Compound & Symmetry & Theory & Remark & Result \\
\hline
Ba$_{2}$SrY & Cmmm & r²SCAN & - & formation energy 0.2 eV per atom \\
Ga2SSe2 & Cm & SevenNet-0 (machine-learned potential) & without LO-TO splitting & highest phonon wavenumber at q = 0 (without LO–TO splitting) 279 cm-1 \\